{"compound": "rhombohedral Al2TlKO4", "space_group": "R-3m", "method": "DFT (r2SCAN)", "D_calc [g/cc]": 4.60, "cohesive energy of the solid [eV/atom]": 5.21}
{"compound": "Cs2HfF6", "space_group": "P-3m1", "method": "DFT-PBE", "D_calc [g/cc]": 4.88, "energy above the convex hull of competing phases [meV per atom]": -51, "cohesive energy of the solid [eV/atom]": 5.09}
{"compound": "monoclinic Se11Br2", "space_group": "C2", "method": "r2SCAN+rVV10", "D_calc [g/cc]": 4.69, "energy above the convex hull of competing phases [meV per atom]": 14, "cohesive energy of the solid [eV/atom]": 2.53}
{"compound": "Sr2ScOsO6", "space_group": "Cmc21", "method": "DFT (r2SCAN)", "D_calc [g/cc]": 6.58, "energy above the convex hull of competing phases [meV per atom]": 27, "cohesive energy of the solid [eV/atom]": 6.04}
{"compound": "cubic MoNiKF6", "space_group": "F-43m", "method": "r2SCAN+U", "D_calc [g/cc]": 3.82, "energy above the convex hull of competing phases [meV per atom]": 29}
{"compound": "Cs3AuO", "space_group": "P63/mmc", "method": "DFT (r2SCAN)", "D_calc [g/cc]": 5.38, "energy above the convex hull of competing phases [meV per atom]": -36, "cohesive energy of the solid [eV/atom]": 2.51}
{"compound": "monoclinic SrGeO4H2", "space_group": "Cc", "method": "r2SCAN+rVV10", "D_calc [g/cc]": 4.12, "energy above the convex hull of competing phases [meV per atom]": -7, "cohesive energy of the solid [eV/atom]": 4.79}
{"compound": "hexagonal ZnCa2Li3N3", "space_group": "P-6m2", "method": "DFT (r2SCAN)", "D_calc [g/cc]": 2.64, "cohesive energy of the solid [eV/atom]": 3.29}